DFT results

r2SCAN gives HfTi2B6 (P6/mmm) a states at Fermi level with spin-orbit coupling of 0.11 per eV per atom and a cohesive energy with spin-orbit coupling of 6.91 eV/atom.

r2SCAN predicts that ZrNbW6 (P4/mmm) has a states at Fermi level with spin-orbit coupling of 0.46 per eV per atom and a cohesive energy with spin-orbit coupling of 7.16 eV/atom.

r2SCAN gives Ti6NiSn2 (P-62m) a states at Fermi level with spin-orbit coupling of 0.57 per eV per atom.

r2SCAN predicts that Ag6ZnSn (P-1) has a states at Fermi level with spin-orbit coupling of 0.25 per eV per atom.

r2SCAN+rVV10 predicts that HI8 (P-1) has a states at Fermi level with spin-orbit coupling of 0.29 per eV per atom.

r2SCAN predicts that Zr3Ir2Zn (P4/mmm) has a states at Fermi level with spin-orbit coupling of 0.63 per eV per atom and a cohesive energy with spin-orbit coupling of 5.86 eV/atom.

r2SCAN+rVV10 gives RbBi2 (Fd-3m) a states at Fermi level with spin-orbit coupling of 0.39 per eV per atom.

r2SCAN gives LaAu3 (Pmmn) a states at Fermi level with spin-orbit coupling of 0.29 per eV per atom.

r2SCAN predicts that Sc6BiP2Te3 (C2/m) has a states at Fermi level with spin-orbit coupling of 0.34 per eV per atom.

r2SCAN gives Ca2MgIr2Al (Ibam) a states at Fermi level with spin-orbit coupling of 0.27 per eV per atom and a cohesive energy with spin-orbit coupling of 4.23 eV/atom.

r2SCAN predicts that Ta5Ru (P4/mmm) has a states at Fermi level with spin-orbit coupling of 0.74 per eV per atom and a cohesive energy with spin-orbit coupling of 7.49 eV/atom.

r2SCAN+rVV10 predicts that LaCu2Sb2O4S2 (I4/mmm) has a states at Fermi level with spin-orbit coupling of 0.27 per eV per atom.

r2SCAN+rVV10 gives La4AsTe3 (R-3m) a states at Fermi level with spin-orbit coupling of 0.49 per eV per atom.

r2SCAN gives Zr3NiIrPtAl3 (P-6) a states at Fermi level with spin-orbit coupling of 0.31 per eV per atom and a cohesive energy with spin-orbit coupling of 5.80 eV/atom.

r2SCAN predicts that CaPdTe (P63mc) has a states at Fermi level with spin-orbit coupling of 0.004 per eV per atom.

r2SCAN+rVV10 predicts that RaLaCl4 (C2/c) has a states at Fermi level with spin-orbit coupling of 0.06 per eV per atom.

r2SCAN gives BaIrPtGe2 (I-4m2) a states at Fermi level with spin-orbit coupling of 0.40 per eV per atom.

r2SCAN gives Sr3LaPt8 (R3m) a states at Fermi level with spin-orbit coupling of 0.91 per eV per atom.

r2SCAN gives Sc2CrIrO8 (Cmmm) a states at Fermi level with spin-orbit coupling of 0.08 per eV per atom and a cohesive energy with spin-orbit coupling of 5.71 eV/atom.

r2SCAN predicts that L12 PtCu3 has a states at Fermi level with spin-orbit coupling of 0.45 per eV per atom and a cohesive energy with spin-orbit coupling of 4.35 eV/atom.

r2SCAN+rVV10 gives CaLaY2Te4 (P2/m) a states at Fermi level with spin-orbit coupling of 0.51 per eV per atom.

r2SCAN predicts that Ba2Sr3Sn4 (P21/c) has a states at Fermi level with spin-orbit coupling of 0.92 per eV per atom.

r2SCAN predicts that Ba2Mg4AuGe3 (P-4m2) has a states at Fermi level with spin-orbit coupling of 0.24 per eV per atom.

r2SCAN predicts that YPb2 (Cmcm) has a states at Fermi level with spin-orbit coupling of 0.55 per eV per atom.